triclinic TlBi11O6F24 [P1, no. 1], (001) slab / r²SCAN+rVV10 / surface energy per unit area: 0.6 J m-2